First-principles data

regular Si-O bond near the interface of orthorhombic Hf$_{0.5}$Zr$_{0.5}$O$_{2}$(100) on amorphous SiO$_{2}$, 0.6 Å into the amorphous SiO2 from interface 1, total charge 0, reaction: Si-O + HCl → Si-Cl + H-O | HSE06 + transition-state theory with a kT/h prefactor (remark: one path at one site in one model; not checked against measurements) | base-10 logarithm of the zero-point-corrected forward rate in s⁻¹ at 125 °C: -26.7 | base-10 logarithm of the zero-point-corrected forward rate in s⁻¹ at 400 °C: -10.3 | log10 of the ZPE-corrected reverse rate constant in s⁻¹ at 125 °C: -13.0 | log10 of the ZPE-corrected reverse rate constant in s⁻¹ at 400 °C: -2.2
near-interface Ga dangling bond with three N back-bonds at HfO$_{2}$/GaN(0001), 0.7 Å into the GaN from interface 1, the Ga face, (0001), of GaN against HfO2, total charge 0, reaction: Ga-H + H2O → Ga-OH + H2 | r2SCAN + transition-state theory with a kT/h prefactor (remark: one path at one site in one model; not checked against measurements) | base-10 logarithm of the zero-point-corrected forward rate in s⁻¹ at 125 °C: -1.7 | base-10 logarithm of the zero-point-corrected forward rate in s⁻¹ at 400 °C: 4.5 | log10 of the ZPE-corrected reverse rate constant in s⁻¹ at 125 °C: -2.9 | log10 of the ZPE-corrected reverse rate constant in s⁻¹ at 400 °C: 3.8
undercoordinated As with two Ga neighbours and one As neighbour near the Al$_{2}$O$_{3}$/GaAs(001) interface with an As-terminated GaAs, 1.2 Å into the GaAs from interface 1, the upper As-terminated (001) face of GaAs against Al2O3, total charge 0, reaction: As-H → bare As + H on a nearby anion | HISS + transition-state theory with a kT/h prefactor (remark: one path at one site in one model; not checked against measurements) | base-10 logarithm of the zero-point-corrected forward rate in s⁻¹ at 125 °C: -9.5 | base-10 logarithm of the zero-point-corrected forward rate in s⁻¹ at 400 °C: -0.1 | log10 of the ZPE-corrected reverse rate constant in s⁻¹ at 125 °C: -0.9 | log10 of the ZPE-corrected reverse rate constant in s⁻¹ at 400 °C: 5.0
an O vacancy near the interface of SiO2 on the polar faces of 4H-SiC, 5.2 Å into the amorphous SiO2 from interface 1, the Si face, (0001), of 4H-SiC against SiO2, total charge +1, reaction: Si-H-Si → Si-Si + H on a nearby anion | HISS + transition-state theory with a kT/h prefactor (remark: one path at one site in one model; not checked against measurements) | base-10 logarithm of the zero-point-corrected forward rate in s⁻¹ at 125 °C: -20.3 | base-10 logarithm of the zero-point-corrected forward rate in s⁻¹ at 400 °C: -6.5
Ge DB backed by three Ge atoms near the Ge(001)/SiO$_{2}$ interface, 1.1 Å into the Ge from interface 2, total charge 0, reaction: Ge-H → bare Ge + H in a nearby bond | HSE06 + transition-state theory with a kT/h prefactor (remark: one path at one site in one model; not checked against measurements) | base-10 logarithm of the zero-point-corrected forward rate in s⁻¹ at 125 °C: -11.4 | base-10 logarithm of the zero-point-corrected forward rate in s⁻¹ at 400 °C: -1.2
SiO$_{2}$ on (001) silicon (model 3), Si dangling bond (backed by three Si, a centre of the Pb family) near the interface, 0.9 Å into the Si from interface 1, total charge 0, reaction: Si-H + H′2 → Si-H′ + HH′ | r2SCAN+rVV10 + transition-state theory with a kT/h prefactor (remark: one path at one site in one model; the same calculation in HSE06 missed its lab check) | base-10 logarithm of the zero-point-corrected forward rate in s⁻¹ at 125 °C: -19.0 | base-10 logarithm of the zero-point-corrected forward rate in s⁻¹ at 400 °C: -5.7 | log10 of the ZPE-corrected reverse rate constant in s⁻¹ at 125 °C: -17.3 | log10 of the ZPE-corrected reverse rate constant in s⁻¹ at 400 °C: -4.7
Ge dangling bond backed by two O and one Ge near the GeO$_{2}$/Ge(001) interface (model 2), 1.1 Å into the amorphous GeO2 from interface 1, total charge 0, reaction: Ge-H + H2O → Ge-OH + H2 | RPBE + transition-state theory with a kT/h prefactor (remark: one path at one site in one model; an end point may not be fully relaxed; not checked against measurements) | base-10 logarithm of the zero-point-corrected forward rate in s⁻¹ at 125 °C: -5.6 | base-10 logarithm of the zero-point-corrected forward rate in s⁻¹ at 400 °C: 2.2 | log10 of the ZPE-corrected reverse rate constant in s⁻¹ at 125 °C: -1.9 | log10 of the ZPE-corrected reverse rate constant in s⁻¹ at 400 °C: 4.4
AsGaIn≡As• defect near the interface of Al$_{2}$O$_{3}$ on As-ended In$_{0.5}$Ga$_{0.5}$As(001), 1.4 Å into the In0.5Ga0.5As from interface 2, the lower As-terminated (001) face of In0.5Ga0.5As against Al2O3, total charge 0, reaction: among the atoms of As-H + HCl, a step that breaks As-H, As-H and Ga-As and forms As-As and H-H | HISS + transition-state theory with a kT/h prefactor (remark: one path at one site in one model; a more direct path may be much lower; not checked against measurements) | base-10 logarithm of the zero-point-corrected forward rate in s⁻¹ at 125 °C: -13.9 | base-10 logarithm of the zero-point-corrected forward rate in s⁻¹ at 400 °C: -2.7 | log10 of the ZPE-corrected reverse rate constant in s⁻¹ at 125 °C: 1.6 | log10 of the ZPE-corrected reverse rate constant in s⁻¹ at 400 °C: 6.4